Crystal  Case  Theory  Remark  Initial-state In 1s binding-energy shift (relative to its element's mean in the defect-free film) [eV]  Initial-state In 1s binding-energy shift (relative to the same atom without the defect) [eV]
InGaZnO4 in the amorphous state  In atom (bonded to 5 O; 3.87 Å from the defect) at an O vacancy holding one H (charge +1; as H on metal; the missing O was bonded to 1 In, 2 Ga and 1 Zn; nearest metals Ga at 1.8 Å, Zn at 2.1 Å, In at 2.3 Å, Ga at 2.3 Å and Ga at 3.4 Å)  r²SCAN  not checked against measurements; a learned potential made the glass; without the cell's charged background, about 0.2 eV higher per unit of positive charge; with the core hole its sign may differ  0.28  -0.05